Simulation summary

* ordered Mg0.5Hg0.5SiAs2 (I-4), Cu_Mg defect: the study of a defect (r2SCAN, against HSE06's band edges) E_f(defect) at E_F = (E_V + E_C)/2 for the most favorable chemical potentials 0.28 eV, defect formation energy at mid-gap on the lowest-energy site under the most favorable growth conditions 0.28 eV
* Cu3PSe2S2 (Pmn21), Ru_Cu defect: the study of a defect (r2SCAN, against HSE06's band edges) E_f(defect) at E_F = (E_V + E_C)/2 for the most favorable chemical potentials 3.03 eV, defect formation energy at mid-gap on the lowest-energy site under the most favorable growth conditions 3.03 eV
* rhombohedral BiAlO3 (R3c), interstitial Na: the study of a defect (r2SCAN, against HSE06's band edges, with one trapped carrier's self-interaction removed) E_f(defect) at E_F = (E_V + E_C)/2 for the most favorable chemical potentials 3.67 eV, midgap interstitial formation energy E_form relative to the elemental phase 1.86 eV
* BaAlBO4 (Cm), Cr_Al defect: the study of a defect (r2SCAN, against HSE06's band edges) E_f(defect) at E_F = (E_V + E_C)/2 for the most favorable chemical potentials 1.78 eV
* Bi3Al5O12 (Ia-3d), vanadium substitutional on Bi: the study of a defect (r2SCAN, against HSE06's band edges) E_f(defect) at E_F = (E_V + E_C)/2 for the most favorable chemical potentials 2.40 eV, defect formation energy at mid-gap on the lowest-energy site under the most favorable growth conditions 2.40 eV
* Bi4GeSe7 (P-3m1), Cl_i defect: the study of a defect (r2SCAN+rVV10, against HSE06's band edges) E_f(defect) at E_F = (E_V + E_C)/2 for the most favorable chemical potentials 2.09 eV, midgap interstitial formation energy E_form relative to the elemental phase 0.52 eV
* C6H12O (Pc), As_O defect: the study of a defect (r2SCAN+rVV10, against HSE06's band edges) E_f(defect) at E_F = (E_V + E_C)/2 for the most favorable chemical potentials 2.12 eV
* InSiAs (Imm2), interstitial H: the study of a defect (r2SCAN+rVV10, against HSE06's band edges) E_f(defect) at E_F = (E_V + E_C)/2 for the most favorable chemical potentials 1.59 eV
* Al2Si2O7 (C2/c), Mn_i defect: the study of a defect (r2SCAN, against HSE06's band edges) E_f(defect) at E_F = (E_V + E_C)/2 for the most favorable chemical potentials 2.16 eV, midgap interstitial formation energy E_form relative to the elemental phase 2.13 eV
* Ag2Al2Se3S (C2), Sb on S's site: the study of a defect (r2SCAN, against HSE06's band edges) E_f(defect) at E_F = (E_V + E_C)/2 for the most favorable chemical potentials 1.65 eV, defect formation energy at mid-gap on the lowest-energy site under the most favorable growth conditions 1.65 eV
* ordered AlSb0.5P0.5 (I-42d), Ag_i defect: the study of a defect (r2SCAN, against HSE06's band edges) E_f(defect) at E_F = (E_V + E_C)/2 for the most favorable chemical potentials 1.61 eV, midgap interstitial formation energy E_form relative to the elemental phase 1.61 eV
* beta-CdP2 (P43212), Ga_P defect: the study of a defect (r2SCAN, against HSE06's band edges) E_f(defect) at E_F = (E_V + E_C)/2 for the most favorable chemical potentials 1.86 eV, defect formation energy at mid-gap on the lowest-energy site under the most favorable growth conditions 1.86 eV
* polar orthorhombic ZrO2, O_i defect: the study of a defect (r2SCAN, against HSE06's band edges) E_f(defect) at E_F = (E_V + E_C)/2 for the most favorable chemical potentials 1.48 eV, midgap interstitial formation energy E_form relative to the elemental phase 0.38 eV
* PbS2 (I4/mcm), interstitial Fe: the study of a defect (r2SCAN, against HSE06's band edges) E_f(defect) at E_F = (E_V + E_C)/2 for the most favorable chemical potentials 2.37 eV
* Cd4BeTe5 (I-4), Na_Cd defect: the study of a defect (r2SCAN+rVV10, against HSE06's band edges, with one trapped carrier's self-interaction removed) E_f(defect) at E_F = (E_V + E_C)/2 for the most favorable chemical potentials 0.38 eV
* Ag3NSeO3 (R3c), Cu_Ag defect: the study of a defect (r2SCAN, against HSE06's band edges) E_f(defect) at E_F = (E_V + E_C)/2 for the most favorable chemical potentials 0.45 eV
* Y3IrO6 (R-3), Mg_i defect: the study of a defect (r2SCAN, against HSE06's band edges) E_f(defect) at E_F = (E_V + E_C)/2 for the most favorable chemical potentials 3.21 eV, midgap interstitial formation energy E_form relative to the elemental phase -1.24 eV
* LaP7 (P21/c), Ga_P defect: the study of a defect (r2SCAN, against HSE06's band edges) E_f(defect) at E_F = (E_V + E_C)/2 for the most favorable chemical potentials 1.76 eV
* Sr4Bi2O (I4mm), Sc_Sr defect: the study of a defect (r2SCAN+rVV10, against HSE06's band edges, with one trapped carrier's self-interaction removed) E_f(defect) at E_F = (E_V + E_C)/2 for the most favorable chemical potentials 0.47 eV, defect formation energy at mid-gap on the lowest-energy site under the most favorable growth conditions 0.47 eV
* triclinic CaSi2O5, Zn_i defect: the study of a defect (r2SCAN, against HSE06's band edges) E_f(defect) at E_F = (E_V + E_C)/2 for the most favorable chemical potentials 4.00 eV, midgap interstitial formation energy E_form relative to the elemental phase 4.00 eV
* ordered GeTe0.5Se0.5 (Pm), Zn_i defect: the study of a defect (r2SCAN+rVV10, against HSE06's band edges) E_f(defect) at E_F = (E_V + E_C)/2 for the most favorable chemical potentials 2.70 eV, midgap interstitial formation energy E_form relative to the elemental phase 1.53 eV
* AgHg2InS4 (Cm), Cd on In's site: the study of a defect (r2SCAN+rVV10, against HSE06's band edges) E_f(defect) at E_F = (E_V + E_C)/2 for the most favorable chemical potentials 0.42 eV
* GaAlSbAs (R3m), interstitial F: the study of a defect (r2SCAN, against HSE06's band edges) E_f(defect) at E_F = (E_V + E_C)/2 for the most favorable chemical potentials 2.11 eV, midgap interstitial formation energy E_form relative to the elemental phase -2.77 eV
* Cs2LiCl3 (Cmcm), interstitial H: the study of a defect (r2SCAN, against HSE06's band edges) E_f(defect) at E_F = (E_V + E_C)/2 for the most favorable chemical potentials 2.08 eV
* Al2CO (R-3m), As_O defect: the study of a defect (r2SCAN, against HSE06's band edges) E_f(defect) at E_F = (E_V + E_C)/2 for the most favorable chemical potentials 2.45 eV, defect formation energy at mid-gap on the lowest-energy site under the most favorable growth conditions 2.45 eV
* TaON (C2/m), interstitial As: the study of a defect (r2SCAN, against HSE06's band edges) E_f(defect) at E_F = (E_V + E_C)/2 for the most favorable chemical potentials 1.05 eV, midgap interstitial formation energy E_form relative to the elemental phase 1.05 eV
* CaY2O4 (Fd-3m), Na_Ca defect: the study of a defect (r2SCAN, against HSE06's band edges, with one trapped carrier's self-interaction removed) E_f(defect) at E_F = (E_V + E_C)/2 for the most favorable chemical potentials -0.15 eV
* monoclinic ZnP2, Bi_P defect: the study of a defect (r2SCAN, against HSE06's band edges) E_f(defect) at E_F = (E_V + E_C)/2 for the most favorable chemical potentials 1.06 eV
* ordered CdSiAs1.5P0.5 (C2), Ni_i defect: the study of a defect (r2SCAN, against HSE06's band edges) E_f(defect) at E_F = (E_V + E_C)/2 for the most favorable chemical potentials 1.60 eV, midgap interstitial formation energy E_form relative to the elemental phase 0.96 eV
* Sc2O3 (R-3c), Cu_i defect: the study of a defect (r2SCAN, against HSE06's band edges, with one trapped carrier's self-interaction removed) E_f(defect) at E_F = (E_V + E_C)/2 for the most favorable chemical potentials 2.77 eV, midgap interstitial formation energy E_form relative to the elemental phase 2.77 eV
* ordered Mg0.5Cd0.5SiP2 (I-4), Cl_i defect: the study of a defect (r2SCAN, against HSE06's band edges, with one trapped carrier's self-interaction removed) E_f(defect) at E_F = (E_V + E_C)/2 for the most favorable chemical potentials 3.49 eV, midgap interstitial formation energy E_form relative to the elemental phase 1.07 eV
* Ag2HgGeTe2S2 (C2), In_Ge defect: the study of a defect (r2SCAN+rVV10, against HSE06's band edges) E_f(defect) at E_F = (E_V + E_C)/2 for the most favorable chemical potentials 0.60 eV